Simulation summary

We ran r2SCAN+U on WRuKO₆ in #46 and found that its total magnetic moment per atom is 0.00 μB/atom.

When Au₃RbTe₂ in #164 is calculated with r2SCAN+rVV10, the total magnetic moment per atom is 0.00 μB/atom.

When Ca₂N in #166 is calculated with rev-vdW-DF2, the total magnetic moment per atom is 0.00 μB/atom.

We ran r2SCAN+rVV10 on Ni₂Te₃O₈ in #15 and found that its total magnetic moment per atom is 0.00 μB/atom.

When In₂PtSr in #63 is calculated with PBE, the total magnetic moment per atom is 0.00 μB/atom.

When SnNiMgCa₆ in #71 is calculated with r²SCAN, the total magnetic moment per atom is 0.00 μB/atom.

When ZrTiSn in P63/mmc is calculated with r²SCAN, the total magnetic moment per atom is 0.00 μB/atom.

When Ba2GdBiO6 in C2/m is calculated with PBE, the total magnetic moment per atom is 0.00 μB/atom.

We ran r²SCAN on Ca3MoP3 in R-3 and found that its total magnetic moment per atom is 0.00 μB/atom.

We ran r²SCAN on V2RhSb3 in R-3c and found that its total magnetic moment per atom is 0.78 μB/atom.

We ran rev-vdW-DF2 on SbSiSeS₂ in #2 and found that its total magnetic moment per atom is 0.00 μB/atom.

We ran PBE on RuLaBa₂O₆ in #12 and found that its total magnetic moment per atom is 0.00 μB/atom.

When Os₄Zr₃Si₂ in #189 is calculated with PBE, the total magnetic moment per atom is 0.00 μB/atom.

When Cr₃Fe₂O₁₂ in #60 is calculated with r2SCAN+U, the total magnetic moment per atom is 0.00 μB/atom.

When Ca₅Ge in #140 is calculated with PBE, the total magnetic moment per atom is 0.00 μB/atom.

When CuF2·2H2O in C2/m is calculated with r2SCAN+rVV10, the total magnetic moment per atom is 0.00 μB/atom.